DFT results

Q: What does r²SCAN give for F at the Σ3 (112)[1-10] symmetric tilt grain boundary in fcc Ir (one solute atom per 0.72 nm²) (remark: not checked against measurements)?
A: The surface segregation energy from a substitutional site in bulk Ir, solute at its most stable site on either fracture surface (negative if bound) is -5.02 eV.